First-principles data

With r2SCAN, we obtain for HfNb2CN2 in P-3m1 a computed band-gap energy of 0.00 eV.
With HSE06, we obtain for Cs(OF2)(PF6) in P-1, No. 2 a computed band-gap energy of 6.12 eV.
Calculations on sodium indium chloride (NaIn3Cl4) in R3m, No. 160 with G0W0 with spin-orbit coupling yield a computed band-gap energy of 2.68 eV.
With HSE06, we obtain for Y3Au3Bi4 intermetallic in I-43d, No. 220 a computed band-gap energy of 0.75 eV.
Calculations on zinc beryllium selenide (ZnBeSe2) in I-42d, No. 122 with HSE06 yield a computed band-gap energy of 3.60 eV.
With HSE06, we obtain for LaBi2Te4I in P3m1, No. 156 a computed band-gap energy of 1.40 eV.
Calculations on ordered Cd0.5Zn0.5GeAs2 in I-4, No. 82 with HSE06 with spin-orbit coupling yield a computed band-gap energy of 0.62 eV.
With G0W0 with spin-orbit coupling, we obtain for Pb2CdGeTe4 in R-3m a computed band-gap energy of 0.49 eV.